First-principles data

Compound	Space group	experiment	Theory	Orientationally averaged ρλ figure of merit [10⁻¹⁶ Ω m²]	Bulk resistivity × MFP, basal plane [10⁻¹⁶ Ω m²]	ρ0λ along c [10⁻¹⁶ Ω m²]	Poisson's ratio νH in the Hill approximation	Polycrystalline P-wave velocity [km/s]	Polycrystalline shear wave velocity [km/s]
W₂GeSi	P6̄m2, no. 187	-	r²SCAN	19.50	24.92	13.59	0.274	5.457	3.046
hexagonal close-packed Li	-	Li (bcc, Im-3m): Poisson's ratio = 0.359, longitudinal speed of sound = 6030 m/s (293 K); Li (phase not stated): transverse speed of sound = 2820 m/s (83 K)	GGA-PBEsol	9.549	9.373	9.920	0.315	6.108	3.172
TiIrAl	I4mm, no. 107	-	GGA-PBEsol	14.79	15.33	13.83	0.303	5.311	2.824
WVC2	P-3m1	-	r²SCAN	8.044	8.068	7.995	0.237	7.600	4.462